Calculations on Y2Ni2Te (P-6m2) with PBEsol yield a formation energy of -0.80 eV per atom.
Calculations on NbCoNiSi$_{2}$ (I$\bar{4}$m2, No. 119) with r2SCAN+rVV10 (remark: doubtful: it includes the strain energy of another functional's geometry) yield a formation energy of -0.56 eV per atom.